Task: estimate the r²SCAN, with independent particles result for strontium subnitride (Sr<sub>2</sub>N) (space group R-3m).
Answer: extinction coefficient κ of the film at a wavelength of 365 nm 1.13 and refractive index n of the film at 365 nm 1.87